{"compound": "Si2GeO6", "space_group": "C222, No. 21", "system": "+0.8% strain applied along the [100] axis", "method": "rigid-ion Morse (force field)", "energy relative to the unstrained cell [meV/atom]": 0.352, "uniaxial stress, positive in tension [GPa]": 0.953}
{"compound": "ordered Sn0.25Si0.25Ge0.5O2", "space_group": "P-1, No. 2", "system": "+1% biaxial strain parallel to (001)", "method": "rigid-ion Morse (force field)", "energy relative to the unstrained cell [meV/atom]": 2.833, "mean in-plane stress, positive in tension [GPa]": 4.555}
{"compound": "ordered Sn0.5Ge0.25Si0.25O2", "space_group": "I-4, No. 82", "system": "-0.75% biaxial strain parallel to (100)", "method": "PBEsol", "energy relative to the unstrained cell [meV/atom]": 1.146, "mean in-plane stress, positive in tension [GPa]": -2.126}
{"compound": "In3Sn", "space_group": "Cmmm, No. 65", "system": "+1.5% biaxial strain parallel to (010)", "method": "PET-OMAD-S (machine-learned potential)", "remark": "doubtful: it relaxed to a cell whose proportions differ from the given one's by over 8%", "energy relative to the unstrained cell [meV/atom]": 0.227, "mean in-plane stress, positive in tension [GPa]": 0.097}
{"compound": "clinoenstatite (MgSiO3)", "system": "sheared by +3.38% between the [010] and [001] axes", "method": "PET-OMAD-S (machine-learned potential)", "energy relative to the unstrained cell [meV/atom]": 2.779, "shear stress [GPa]": 2.546}
{"compound": "La2SSe2", "space_group": "P-6m2", "system": "-1.2% biaxial strain in the (10-10) plane", "method": "PET-MAD-S 1.6+D3(BJ) (machine-learned potential)", "energy relative to the unstrained cell [meV/atom]": 1.940, "mean in-plane stress, positive in tension [GPa]": -0.725}
{"compound": "KHF2", "space_group": "I4/mcm", "system": "+1.2% biaxial strain in the (110) plane", "method": "PET-OMAD-S (machine-learned potential)", "energy relative to the unstrained cell [meV/atom]": 0.684, "mean in-plane stress, positive in tension [GPa]": 0.677}
{"compound": "GaAlO3", "space_group": "R3c, No. 161", "system": "+1% biaxial strain parallel to (0001)", "method": "LDA", "remark": "doubtful", "energy relative to the unstrained cell [meV/atom]": 2.761}
{"compound": "rhombohedral MoS2", "system": "-1.5% biaxial strain parallel to (0001)", "method": "PBE+D3(BJ)", "energy relative to the unstrained cell [meV/atom]": 7.365, "mean in-plane stress, positive in tension [GPa]": -4.472}
{"compound": "LiCaGaAs2", "space_group": "P3m1, No. 156", "system": "-2.4% biaxial strain parallel to (0001)", "method": "SevenNet-l3i5+D3(BJ) (machine-learned potential)", "energy relative to the unstrained cell [meV/atom]": 6.991, "mean in-plane stress, positive in tension [GPa]": -2.383}
{"compound": "InGaO3", "space_group": "R32, No. 155", "system": "+0.5% biaxial strain parallel to (0001)", "method": "PBEsol", "energy relative to the unstrained cell [meV/atom]": 0.557, "mean in-plane stress, positive in tension [GPa]": 1.851}
{"compound": "ordered Si0.5Ge0.5", "space_group": "Pmna, No. 53", "system": "(001)-plane biaxial strain: -3%, cell clamped out of plane", "method": "r2SCAN", "energy relative to the unstrained cell [meV/atom]": 26.58, "mean in-plane stress, positive in tension [GPa]": -6.948}